Computed values

vdW-DF2 predicts that a neutral P vacancy (VP) in orthorhombic LiMnPO4 in No. 63 (28-atom cell, from the pure elements) (remark: not the ground state; doubtful: it includes the strain energy of another functional's geometry) has a formation energy of 5.23 eV. r²SCAN gives a neutral Si vacancy (VSi) (next to 1 Nb, 4 Si and 3 Ti) in monoclinic TiNbSi4 in No. 12 (36-atom cell, from the pure elements) a formation energy of 0.43 eV. PBEsol predicts that a neutral K vacancy (VK) (site 2 of 2) in rhombohedral ordered K0.8Na0.2At in No. 166 (30-atom cell, from the pure elements) has a formation energy of 3.83 eV. r²SCAN gives a neutral Cu-on-Se antisite in MoCu3Se4 in P-43m (32-atom cell, from the pure elements) a formation energy of 2.94 eV. HSE06 predicts that a neutral O vacancy (VO) (site 6 of 8) in monoclinic NbTi3O8 in No. 8 (36-atom cell, from the pure elements) (remark: doubtful: it includes the strain energy of another functional's geometry) has a formation energy of 5.61 eV. PBEsol predicts that a neutral Y-on-Sc antisite in YScAgCu in P4mm (32-atom cell, from the pure elements) has a formation energy of 0.10 eV. PET-OMat-S (machine-learned potential) gives the neutral P self-interstitial (P(i)) in tetragonal YNi2GeP in No. 107 (25-atom cell, from the pure elements) a formation energy of 2.69 eV. r²SCAN gives a neutral Ti vacancy (VTi) in tetragonal YTi2Rh2 in No. 139 (25-atom cell, from the pure elements) a formation energy of 2.57 eV. optB86b-vdW gives a neutral As vacancy (VAs) in monoclinic Sc3AsTe3 in No. 11 (28-atom cell, from the pure elements) (remark: doubtful: it includes the strain energy of another functional's geometry) a formation energy of 3.73 eV. PBEsol gives a neutral Te-on-Hg antisite in CsNaHgTe2 in I-4m2 (45-atom cell, from the pure elements) a formation energy of 1.12 eV. PET-MAD-S 1.6 (machine-learned potential) gives a neutral La-on-Cu antisite in LaCu4In in F-43m (24-atom cell, from the pure elements) a formation energy of 1.90 eV. PBEsol predicts that a neutral Pt antisite on the Sn site (PtSn) in tetragonal Pt9InSn2 in No. 123 (24-atom cell, from the pure elements) has a formation energy of 2.30 eV. MACE-MPA-0 (machine-learned potential) gives a neutral Rh vacancy (next to 8 Rh and 4 Ru) in RuRh5Pd2 in I4/mmm (32-atom cell, from the pure elements) a formation energy of 1.99 eV. PBEsol gives a neutral P vacancy (VP) in rhombohedral YZrPSe in No. 160 (28-atom cell, from the pure elements) a formation energy of 4.18 eV. SevenNet-l3i5 (machine-learned potential) predicts that a neutral Ga vacancy (VGa) (12-fold site) in triclinic Rh2Ga5 in No. 2 (28-atom cell, Rh-rich) has a formation energy of 0.00 eV. PBEsol gives a neutral Sb vacancy (3-fold site) in Sb3O4Cl in P2/c (32-atom cell, from the pure elements) a formation energy of 3.84 eV. BLYP gives a neutral Pt antisite on the Y site (PtY) in orthorhombic Y2RhPt5 in No. 55 (32-atom cell, from the pure elements) (remark: doubtful: it includes the strain energy of another functional's geometry) a formation energy of 3.67 eV. r²SCAN gives a neutral Zn vacancy (VZn) (4-fold site) in tetragonal Sr2PtZn3Ga4 in No. 115 (30-atom cell, from the pure elements) a formation energy of 0.67 eV. HSE06 gives a neutral H interstitial in TaNb7N5 in Amm2 (26-atom cell, from the pure elements) (remark: doubtful: it includes the strain energy of another functional's geometry) a formation energy of -0.23 eV. HSE06 predicts that a neutral Au antisite on the La site (AuLa) (17-fold site) in triclinic La3Au8In3 in No. 2 (28-atom cell, from the pure elements) (remark: doubtful: it includes the strain energy of another functional's geometry) has a formation energy of 3.37 eV. r2SCAN+rVV10 predicts that a neutral Ti-on-Zr antisite in HfZr2Ti2N5 in Immm (50-atom cell, from the pure elements) has a formation energy of 0.08 eV. LDA gives a neutral Ti antisite on the Ta site (TiTa) in cubic Sr2TiTaO6 in No. 225 (40-atom cell, from the pure elements) (remark: doubtful: it includes the strain energy of another functional's geometry) a formation energy of -1.02 eV. r2SCAN+D3(BJ) predicts that neutral O in an interstitial position (O(i)) in monoclinic TaNb5As2P4 in No. 8 (36-atom cell, from the pure elements) has a formation energy of -1.67 eV. PET-OMAD-S (machine-learned potential) gives a neutral Sb vacancy (VSb) (next to 3 Pt and 1 Sb) in rhombohedral IrPt3Sb8 in No. 148 (24-atom cell, from the pure elements) a formation energy of 2.91 eV. MS1 gives a neutral Al vacancy (next to 12 Ag) in Ag8Al3 in C2/m (33-atom cell, Al-rich) (remark: doubtful: it includes the strain energy of another functional's geometry) a formation energy of 1.27 eV. LDA predicts that a neutral Au antisite on the Rh site (AuRh) in hexagonal AuRhO2 in No. 194 (32-atom cell, from the pure elements) (remark: doubtful: it includes the strain energy of another functional's geometry) has a formation energy of 3.07 eV. r²SCAN gives a neutral Sb vacancy (VSb) (6-fold site) in hexagonal YPd6Sb4 in No. 187 (33-atom cell, from the pure elements) a formation energy of 1.18 eV. HSE06 predicts that a neutral H interstitial in Cu2HgI4 in P-42m (28-atom cell, from the pure elements) (remark: doubtful: it includes the strain energy of another functional's geometry) has a formation energy of 1.50 eV. r²SCAN predicts that a neutral Rb-on-Tl antisite (site 1 of 2) in RbScTl2I6 in R3 (30-atom cell, from the pure elements) has a formation energy of -1.96 eV. r²SCAN gives a neutral Mg antisite on the Cu site (MgCu) in cubic MgYNiCu in No. 216 (32-atom cell, from the pure elements) a formation energy of 0.59 eV. WC predicts that a neutral Se vacancy (site 4 of 6) in Cd5ZnSe6 in P1 (24-atom cell, from the pure elements) (remark: doubtful: it includes the strain energy of another functional's geometry) has a formation energy of 2.99 eV. r²SCAN gives a neutral Ga vacancy (VGa) (site 1 of 3) in monoclinic ordered In0.625Ga0.375As in No. 6 (32-atom cell, from the pure elements) (remark: doubtful) a formation energy of 3.55 eV.